Simulation summary

Compound; Symmetry; System; Theory; Remark; Result
Si3Ge2C3; #35; -1.5% biaxial strain in the (001) plane; HSE; -; theoretical direct gap Eg,dir 0.213 eV
TaSe2; -; sheet; optB86b-vdW; without LO-TO splitting; maximum zone-center phonon frequency (no LO-TO splitting) 264 cm⁻¹
SnSi4C5; #156; -; LDA; doubtful: it includes the strain energy of another functional's geometry; formation energy per atom 0.05 eV per atom
Zn2SSe; #160; -1.2% uniaxial strain along [0001]; GGA-PBEsol; -; "cell length a 3.899 Å; cell length c 18.84 Å; mass density 4.857 g/cm3; mean nearest-neighbor separation 2.344 Å; shortest S–neighbor distance in the first coordination shell 2.307 Å; maximum first-shell bond length around sulfur 2.353 Å"
V3Sb7; #229; on the lattice of Mo3Sb7; r²SCAN; -; density of states within about 0.4 eV of the Fermi energy 0.784 states/eV per atom
SnZrPb2O6; #38; at 3 GPa; GGA-PBEsol; -; theoretical energy band gap 2.51 eV
GaInPAs; #160; +2.4% biaxial strain in the (0001) plane; GFN1-xTB (tight binding); -; "energy relative to the unstrained structure 9.551 meV per atom; half-trace of the in-plane stress tensor (compression negative) 2.523 GPa"
ScInCu2O4; #164; -; GGA-PBE; -; "cell length a 3.302 Å; cell length c 11.59 Å; mass density 5.327 g/cm3; mean nearest-neighbor separation 1.927 Å; shortest Cu–neighbor distance in the first coordination shell 1.838 Å; maximum first-shell bond length around copper 1.857 Å"
In3ScO6; R3; -; GGA-PBE; doubtful; hole effective mass (harmonic mean over directions) 2.027 m_0
AlGaIn2N4; #8; +0.75% uniaxial strain along [100]; GGA-PBEsol; -; "hole effective mass (harmonic mean over directions) 0.216 m_0; energy relative to the unstrained structure 0.531 meV per atom; uniaxial normal stress (compression negative) 1.997 GPa"
CuCoTa; #63; -; PET-OMat-S (machine-learned potential); -; bulk modulus B0 188 GPa
ReWSe3Te; #156; -; PBE+D3(BJ); -; "mass density 9.677 g/cm3; mean nearest-neighbor separation 2.560 Å; cell length a 3.381 Å; cell length c 12.73 Å; average distance from the Re site to its 6 nearest neighbors 2.516 Å"
ZnAu7; #10; +1.5% uniaxial strain along [010]; LDA; -; density of states within about 0.2 eV of the Fermi energy 0.283 states/eV per atom
VCl3; -; sheet; LDA+U; "not the ground state; doubtful: the run may have ended in a false, metastable or unconverged electronic or spin state"; work function φ 6.54 eV
WMoS3Se; -; sheet; HSE03; doubtful; VBM depth below vacuum 6.17 eV
Re5As4; #87; -; GGA-PBE; -; "mass density 13.34 g/cm3; mean nearest-neighbor separation 2.519 Å; cell length a 8.907 Å; cell length c 3.863 Å; mean first-shell distance ⟨R⟩ for the Re site 2.667 Å"
AuAg; P-6m2; -; LDA; -; "D(EF) 0.303 states/eV per atom; Fermi velocity averaged over the Fermi surface 12.33 10⁵ m/s"
TiMgO3; #160; -; LDA (VWN); -; hole effective mass (harmonic mean over directions) 1.466 m_0
Ta2RuCN2; Cm; -; MACE-MPA-0 (machine-learned potential); -; "G_VRH 66.86 GPa; modulus of elasticity (Hill average) 180.1 GPa"
NbMnO4; #13; -; r²SCAN; not the ground state; formation energy per atom -2.55 eV per atom
CuBa; #194; +1.2% biaxial strain in the (11-20) plane; GGA-PBE; -; lattice strain Δd/d0 of the (11-20) planes -0.571 %
Cs3K2Cl5; P4/mmm; -; PET-MAD-S 1.6 (machine-learned potential); -; elastic constant C44 3.38 GPa
D022 Al3Mo; -; -; revPBE; -; "density of states within about 0.2 eV of the Fermi energy 0.746 states/eV per atom; Fermi velocity averaged over the Fermi surface 3.199 10⁵ m/s"
Sc2InBN4; P3m1; -; GGA-PBEsol; -; theoretical energy band gap 1.04 eV